Pd2Ge (space group P6_3/mmc, hexagonal), at a pressure of 2.5 GPa | PBEsol | volumetric change -1.357 %
Ga7Te10 (space group R32, rhombohedral), at a pressure of 4 GPa | r2SCAN | volumetric change -11.77 %
GST124 (GeSb2Te4) (space group I-4m2, tetragonal), at a pressure of 0.5 GPa | PBEsol | volumetric change -1.032 %
Au2GaAlS4 (space group I-4), at 3 GPa | PBE | volumetric change -3.758 %